First-principles data

## BaMgSi in P4/nmm
PBE results
magnetic moment: 0.00 μB/atom

## ZnTi(BO3)2 in R-3
r²SCAN results
magnetic moment: 0.00 μB/atom